Simulation summary

1. orthorhombic BeAl₂O₄ (space group Pnma), calculated at 300 K: r2SCAN frequency ω at which the normalized cumulative κL of 100 nm grains reaches 50% 203 1/cm, frequency ω at which the normalized cumulative κL of 100 nm grains reaches 90% 396 1/cm
2. tetragonal CuHg₂AlSe₄ (space group I4̄), calculated at 300 K: r2SCAN+rVV10 lattice thermal conductivity (κl) along [100] 0.71 W/m-K, LTC along the b-axis 0.71 W/m-K, lattice thermal conductivity along the c axis 0.71 W/m-K
3. Mg2SeS (space group P-4m2): r2SCAN largest longitudinal piezoelectric stress constant 0.30 C/m2, maximum d33 over all directions 5.3 pC/N, maximum shear piezoelectric coefficient d 9.1 pC/N, magnitude of the hydrostatic piezoelectric coefficient dh 0.0 pC/N, largest longitudinal open-circuit electric field per unit uniaxial stress 87.8 mV m/N, largest squared thickness coupling factor 1.7 %
4. defect chalcopyrite HgAl₂Te₄: HSE06 + SOC undoped Seebeck coefficient at 900 K -504 μV/K
5. Sc3GaO6 (space group Cmc21): r2SCAN mean phonon frequency ⟨ω⟩ for Sc atoms 277 1/cm, mean phonon frequency ⟨ω⟩ for Ga atoms 253 1/cm, mean phonon frequency ⟨ω⟩ for O atoms 448 1/cm
6. tetragonal CuIn₃P₂S₂ (space group P4̄m2): r2SCAN atomic volume 23 Å^3/atom
7. alpha-MgSO₄: HSE06 optical dielectric constant 2.47, refractive index n 1.57, n_max − n_min 0.014, electronic zero-frequency reflectivity R(0) 0.049, electronic polarizability 5.19 Å³ per formula unit [experiment: refractive index = 1.56 (orthorhombic, at 589 nm, single value)]
8. rhombohedral Zr₃N₄ (space group R3̄m), calculated at 300 K: r2SCAN lattice thermal conductivity (κl) along [100] 5.3 W/m-K, LTC along the b-axis 5.3 W/m-K, lattice thermal conductivity along the c axis 4.5 W/m-K